We ran r2SCAN on fluorine interstitial solute in the (101)[010] symmetric tilt grain boundary of the θ-CuAl2 phase (lowest-energy interstitial site, one solute atom per 0.92 nm²) (remark: not checked against measurements; a lower structure of the clean boundary exists) and found that its E_seg relative to a bulk CuAl2 interstitial site (negative = bound) is -0.66 eV.